Simulation summary

Calculations on an S atom (bonded to H and C, and to Ti of the surface) of intact adsorbed BuSH on bare TiN(100) surface (at a coverage of 0.86/nm²) with r2SCAN ΔSCF on r2SCAN+rVV10 geometries (remark: its lab check passed, but had no case like this) yield a BE(S 2p3/2) relative to the Fermi edge with single-line experimental calibration of 164.39 eV.

With RPBE ΔSCF on r2SCAN+rVV10 geometries, we obtain for a Br atom (bonded to 3 W of the surface) of reacted HBr (split into Br (on W) and H (on W)) on bare (110)-oriented tungsten surface (at a coverage of 0.88/nm²) (remark: its lab check passed, but had no case like this; other products may be lower) a BE(Br 3d5/2) relative to the Fermi edge with single-line experimental calibration of 69.94 eV.

Calculations on C_Al in AlN (aluminium nitride) (charge -2, spin 1/2, about Cs symmetry, nucleus: Al with 4 N at 1.89 to 1.98 Å and 1 C at 2.13 Å, 2.13 Å from the atom with the most spin, mean of 2 alike) with PBEsol on HSE06 geometries (remark: this charge is never the stable one; the isotropic part lacks core polarization) yield an isotropic component of the aluminum-27 hyperfine interaction of -6.83 MHz and an axial part b of the aluminum-27 hyperfine interaction (A∥ = A_iso + 2b) of 2.19 MHz.

With r2SCAN+rVV10, we obtain for a polar Pca2_1 Hf0.5Zr0.5O2(001) slab between the (110) faces of two molybdenum electrodes shorted together (8 cation planes thick, ordered alloy, bcc Mo strained to fit the film, abrupt single-domain model, polarization counted from cubic fluorite, with W in place of all the outermost cations and 1 O added for each outermost cation at its top interface, at the top electrode) (remark: this method missed its lab check; includes any change in the interface's bonding) a change in electron Schottky barrier height on polarization reversal (P away from minus toward the electrode) of 0.82 eV, a ΔφBn on switching P from pointing toward the electrode to pointing away from it, scaled to the thick-film limit of 0.93 eV and a screening length λ_eff of 0.075 angstrom.

With r2SCAN with spin–orbit coupling, we obtain for BiPdSe in P213 (r2SCAN structure) a ρ₀λ product (constant mean free path approximation) of 27.2 ×10⁻¹⁶ Ω m².

With rev-vdW-DF2, we obtain for CH2C(C)NCHC* + O* → CHC(C)NCHC* + OH* on Ni(111) (remark: this method missed its lab check) an energy barrier measured from the isolated adsorbed reactants of 1.32 eV.

With r²SCAN, we obtain for H interstitial in 1:1:2 (In:Ga:Zn) amorphous In-Ga-Zn oxide (-1 charge state, H–Zn bond lengths 1.62 Å and 1.69 Å, shortest H···O distance 2.57 Å) (remark: a learned potential made the glass; this method's wavenumbers just missed their lab check) an ω_max of H (harmonic) of 1632 1/cm and a QB(H) of -0.42 e.

Calculations on an Al atom (bonded to O and 2 C) of gaseous isopropoxodimethylaluminium (AlMe2(OiPr)) (free molecule) with r2SCAN ΔSCF on r2SCAN+rVV10 geometries (remark: its lab check passed, but lacked some of these elements) yield an Al 2p3/2 chemical shift referenced to the aluminum atom bonded to 3 Cl in the free AlCl3 molecule of -3.20 eV, an Al 2p3/2 CLS in the initial-state approximation, relative to Al bonded to 3 Cl in an isolated AlCl3 molecule of -3.26 eV and a final-state component ΔE_final of the Al 2p3/2 shift from Al bonded to 3 Cl in AlCl3 gas of 0.06 eV.

With r²SCAN, we obtain for an O atom (bonded to 1 In and 2 Ga; 3.53 Å from the defect) at an O vacancy (charge 0; the missing O was bonded to 1 In and 2 Ga; nearest metals Ga at 1.3 Å, Ga at 1.7 Å, In at 2.5 Å, Ga at 3.1 Å and Ga at 3.4 Å) in amorphous In-Ga-Zn oxide (In:Ga:Zn = 1:4:1) (remark: not checked against measurements; a learned potential made the glass; with the core hole its sign may differ) a ΔEB(O 1s, initial state) with respect to the pristine-film O average of 0.28 eV and an O 1s binding energy shift in the initial-state approximation, relative to the same atom without the defect of 0.14 eV.

Calculations on W_In in InP (indium monophosphide) (net charge: +1, number of unpaired electrons: 2) with HSE yield a W self-force constant (same in all directions) of 17.9 eV/Å².

With ωB97X-D3(BJ), we obtain for gaseous SiF2I2 (name: difluorodiiodosilane) a ZPVE of 0.227 eV, an ω_min (harmonic) of 84 1/cm and a harmonic wavenumber of the highest-frequency mode of 967 1/cm.

With RPBE, we obtain for a single W adatom on Pt(111) (remark: the same calculation in r2SCAN+rVV10 missed its lab check on barriers) an activation energy for adatom hopping along the easiest direction of 0.381 eV and an activation barrier for atomic exchange between the adatom and the surface layer of 0.863 eV.